| formula | symmetry | system | theory | remark | result |
|---|---|---|---|---|---|
| aqueous complex formation ([Fe(H2O)6]^2+ + CN^- = [Fe(CN)(H2O)5]^+ + H2O) | - | ligand, in any protonation state: cyanide | ωB97M-V/C-PCM//B3LYP-D4 with no outer waters | the same calculation in ωB97M-V/SMD missed its lab check | binding constant expressed as log10 K at 25 °C 9.3 |
| strontium-doped HfO2 in the polar Pca2_1 phase, Sr on 3.12% of cation sites with compensating V_O on 1.56% of O sites | - | (111) film at +3% biaxial strain, one quasi-random Hf31SrO63 cell, uniform polarization reversal with oxygen crossing the cation planes, through Pbcm | LDA | not checked against measurements | energy barrier for polarization reversal 170.7 meV per formula unit; energy offset of the reversed-polarization state from the starting state, without dopant migration -1.7 meV per formula unit; Ps along c (ΔP/2) 72.2 μC/cm2 |
| SiBrN(CH3)2* → N(CH3)2* + SiBr* on Si-terminated Mo3Si(110) | - | - | r²SCAN+rVV10//rev-vdW-DF2 | the same calculation in rev-vdW-DF2 missed its lab check | energy barrier for the surface reaction from the adsorbed initial state 0.72 eV |
| thermal ALD of NiAl on Al/Ni-terminated NiAl(110) from Ni(iPr-dad)2, then AlH(CH3)2 | - | doses: 10 Pa for 2 s then 100 Pa for 10 s, with 5 s purges, iPr-dad: 1,4-diisopropyl-1,4-diazabutadiene | a mean-field microkinetic model on rev-vdW-DF2 (worse than guessing on published processes) | this model missed its lab check; the model has no sink for the precursor's carbon, so any that stays limits growth; saturation is unsure, as dense layers rebuild the surface; the cycles deposit an excess of the co-reactant's metal, with solid C favoured; the co-reactant alone keeps depositing its own metal | net per-cycle Al growth at 400 °C 1400 atoms/nm²; net per-cycle Ni growth at 400 °C 0.00 atoms/nm² |
| amorphous multicomponent oxide with In, Ga and Zn cations in a mole ratio of 5:1:3 | - | O atom (neighbours Zn at 2.01 Å (which has 4 O), In at 2.11 Å (5 O), In at 2.17 Å (7 O), In at 2.30 Å (6 O); 2.51 Å from the defect) at an O vacancy (charge +2; the missing O was bonded to 2 In and 1 Zn; nearest metals Zn at 2.0 Å, In at 2.4 Å, In at 2.5 Å, In at 3.4 Å and In at 3.5 Å) | r²SCAN | not checked against measurements; a learned potential made the glass; without the cell's charged background, about 0.2 eV higher per unit of positive charge; with the core hole its sign may differ | initial-state O 1s core-level binding energy shift relative to the O average in the defect-free film 0.49 eV; O 1s BE shift (initial state only, same atom, defective minus pristine) 0.38 eV |
| the gas-phase dissociative ionization e⁻ + AsH2(SiMe3) → AsH(SiMe3) + H⁺ + 2 e⁻ | - | - | PBE0-D3(BJ)//ωB97X-D3(BJ) | not checked against measurements | reaction threshold energy from thermochemistry at 0 K 16.67 eV |
| MgO | #225 | recoil event initiated on the magnesium sublattice, bonded to 6 O, 184-atom cell at 0 K, kicked about 3° off [110], 43° from pointing at a bonded neighbour, on a line that passes 0.1 Å from the Mg atom 3.0 Å ahead, one trajectory after a recoil of 35.7 eV | RPBE on r²SCAN geometries | not checked against measurements | trajectory maximum of E_pot − E_pot(perfect crystal) 22.99 eV |
| amorphous InGaZnO4 | - | In atom (bonded to 4 O; to 5 O without the defect; 2.06 Å from the defect) at an O vacancy (charge 0; the missing O was bonded to 3 In; nearest metals In at 1.7 Å, In at 1.8 Å, In at 2.1 Å, Zn at 3.1 Å and In at 3.2 Å) | HSE06 on r²SCAN geometries | such values missed their lab check, which had only other elements; a learned potential made the glass | ¹¹⁵In C_Q 197 MHz |
| SiOCH model surface of methylated a-SiO2 (2.8 Si-CH3/nm², 1.4 OH/nm²) | - | reaction FC6H4NH2 → C6H5FN* + H* (by N-H scission, opening one of the surface's Si-O bonds), 1.45 nm² cell | r²SCAN+rVV10 | not checked against measurements; one patch of a glass that a learned potential made; the slab may have a lower form | final-state energy with products adsorbed, relative to reactants at infinite separation -0.55 eV |
| the gas-phase dissociation SnMe3(OiPr) → SnMe2(OiPr) + CH3 | - | - | PBE0-D3(BJ)//ωB97X-D3(BJ) | not checked against measurements | bond dissociation energy (BDE) at 0 K 2.82 eV |
| Ru | P63/mmc | In on Ru's site at the prismatic ⟨a⟩ edge dislocation, Burgers vector 1/3⟨11-20⟩, line along [0001], glide plane (1-100), one defect per 8.5 Å of line | GGA-PBEsol | - | nearest-neighbor distance of In in the bulk 2.7 angstrom; net charge on the indium atom from Löwdin population analysis, in the bulk -0.68 e |
| TiNF2* → TiNF* + F* on N/Ti-terminated TiN(100) | - | - | rev-vdW-DF2 | this method puts whole depositions too far uphill | surface reaction energy ΔE, each adsorbate in its own cell 1.21 eV |
| adsorbate-free Mo(110) | - | reaction WF5* → WF4* + F* (further dissociation; following WF6 → WF5* + F*; the grafted W is bonded to four Mo of the surface), 1.12 nm² cell | transition-state theory on rev-vdW-DF2//r²SCAN+rVV10 | not checked against measurements | log10 of the rate constant in s⁻¹ at 100 °C 10.4; log10 of the rate constant in s⁻¹ at 200 °C 10.8; log10 of the rate constant in s⁻¹ at 300 °C 11.0; log10 of the rate constant in s⁻¹ at 400 °C 11.2 |
| gas-phase addition MoO2(acac)2 + H2O → MoO(acac)2(OH)2 | - | acac: acetylacetonate | ωB97X-D3(BJ) | - | Hirshfeld charge of Mo in the first reactant 0.93 e; R_H–O (reacting bond in reactant 2) 0.96 angstrom; BO_Mayer(H–O) of the reacting bond in reactant 2 1.00 |
| dissociative electron attachment to gas-phase SBr yielding Br⁻ and S | - | - | B2GP-PLYP-D3(BJ)//ωB97X-D3(BJ) | not checked against measurements | reaction threshold energy from thermochemistry at 0 K -0.84 eV |
| gas-phase reaction Rh(MeCp)(C4H6) → Rh(C4H6) + MeCp | - | C4H6: butadiene | a collision-limit estimate on ωB97M-V//PBE0-D3(BJ) | not checked against measurements; unsure, as CCSD(T) disagrees | log10 of an upper bound on the high-pressure rate constant in s⁻¹ at 200 °C -24.5; log10 of an upper bound on the high-pressure rate constant in s⁻¹ at 300 °C -16.6; log10 of an upper bound on the high-pressure rate constant in s⁻¹ at 400 °C -11.0 |
| Ni/Si-terminated NiSi(111) with one Si atom in the outermost plane replaced by O | - | axes b < a < c, O relaxes off the site | r²SCAN+rVV10 on rescaled rev-vdW-DF2 geometries | the same calculation in rev-vdW-DF2 missed its lab check on pure metals | O_Si defect formation energy with chemical potentials from gas-phase H2O minus H2 for O and the elemental solid for Si 0.37 eV |
| N at the Σ11 [1-10] symmetric tilt grain boundary with (113) boundary plane in fcc Ir | - | interstitial, 1.17 solute atoms per nm² | LAK + Landauer transport | the same calculation in r2SCAN missed its lab check on pure metals' clean boundaries; may not be converged | segregation-induced change in GB specific resistance 0.035 fΩ m²; area-specific resistance 0.333 fΩ m²; average electron reflection coefficient 40.0 %; area-normalized Landauer conductance 1.201 ×10¹⁵ S/m² |
| Al3Sc | Pm-3m | S trapped at a vacancy of Sc, S next to 4 Al and 1 Sc, including the vacancy's formation, S taken from S2 gas, removed Sc referred to the pure element | r²SCAN+rVV10 on rescaled r²SCAN geometries | not checked against measurements | energy of solution ΔE_sol (ZPE not included) 2.04 eV; impurity solution energy after r2SCAN zero-point correction 2.07 eV |
| Gd/Ta co-doped tetragonal ZrO2 (P42/nmc) with 6.25% Gd and 6.25% Ta on the cation sites | - | stress-free, one quasi-random Zr28Gd2Ta2O64 cell | r²SCAN+rVV10 | not checked against measurements | ε∞ (mean) 5.08 |
| gas-phase dissociative ionization e⁻ + MgHEt → MgH⁺ + C2H5 + 2 e⁻ | - | - | ωB97M-V//ωB97X-D3(BJ) | not checked against measurements | reaction threshold energy from thermochemistry at 0 K 9.33 eV |
| isolated system of one neutral gallium atom and one neutral rubidium atom | - | lowest electronic state found, relative to the separate atoms | scalar-relativistic Hartree-Fock | not checked against measurements | V(r = 1.2 Å) 63.95 eV; V(r = 1.3 Å) 44.56 eV; V(r = 1.4 Å) 31.39 eV; V(r = 1.5 Å) 22.39 eV; V(r = 1.6 Å) 16.18 eV; V(r = 1.8 Å) 8.778 eV |
| yttrium and niobium co-doped ZrO2, monoclinic P21/c polymorph, 3.12% and 3.12% of cation sites respectively | - | stress-free, one quasi-random Zr30YNbO64 cell | r²SCAN | not checked against measurements | total energy relative to the ferroelectric orthorhombic phase (Pca21) -46.9 meV per formula unit |
| T-phase (P42/nmc) ZrO2 (100) film with 8 layers of metal ions and vacuum on both sides | - | indexed on a 3.6 × 3.6 × 5.2 Å cell, with 3 HF taken up on each face per 37 Å² cell | r²SCAN+rVV10 | not checked against measurements; it may have no barrier to the lower form; sensitive to the arrangement of H; only metastable | magnitude of the vacuum potential step across the slab 0.33 eV |